DFT results

Compound, Space group, System, Functional, Shortest distance from Rh to the nearest Rh [Å], Shortest distance from Rh to the nearest Si [Å], Shortest distance from Si to the nearest Si [Å]
rhodium monosilicide, #62, "random distribution of rhodium vacancies, concentration 24% on the rhodium sublattice, 12.0 per 100 sites overall", DFT (PBEsol), 2.77, 2.28, 2.38